First-principles data

magnesium gallium selenide (R3m)
functional: GGA-PBEsol
formation energy: -0.7 eV/atom

Ag5Sn2 (P4/mmm)
functional: optB86b-vdW
formation energy: 0.1 eV/atom

ordered Mg0.25Hg0.75Se0.25Te0.75 (P3m1)
functional: HSE
formation energy: -0.5 eV/atom

NbSiC2 (R3m)
functional: LDA
remark: doubtful: it includes the strain energy of another functional's geometry
formation energy: 0.1 eV/atom

Hf3Ta2WN6 (P3m1)
functional: r²SCAN
formation energy: -1.4 eV/atom

Pt4AgZn3 (I4/mmm)
functional: r²SCAN
formation energy: -0.5 eV/atom

C10H10At2N2Pd (C2/m)
functional: rev-vdW-DF2
remark: doubtful: it includes the strain energy of another functional's geometry
formation energy: -0.1 eV/atom

HfVSe2Te2 (P-3m1)
functional: rMS-RPBEl
remark: doubtful: it includes the strain energy of another functional's geometry
formation energy: -0.7 eV/atom

MnFeS2 (P-4m2)
functional: LDA
remark: doubtful
formation energy: -0.7 eV/atom

Y4PtGa3 (Imm2)
functional: SevenNet-l3i5 (machine-learned potential)
formation energy: -0.8 eV/atom

Ti3NbC2N2 (R3m)
functional: AM05
remark: doubtful: it includes the strain energy of another functional's geometry
formation energy: -1.4 eV/atom

Nd3FeSn (Pm-3m)
functional: GGA-PBEsol
remark: doubtful
formation energy: -0.4 eV/atom

HNiS2 (Pmn21)
functional: RPA@r²SCAN
formation energy: -0.3 eV/atom

Mo5CoPd3Pt (Pmm2)
functional: vdW-DF2
remark: doubtful: it includes the strain energy of another functional's geometry
formation energy: 0.1 eV/atom

MgScSi6 (P4/mmm)
functional: LAK
remark: doubtful: it includes the strain energy of another functional's geometry
formation energy: 0.3 eV/atom

ordered Ga0.25In0.5Al0.25N (I4/mmm)
functional: RPA@r²SCAN
formation energy: -0.1 eV/atom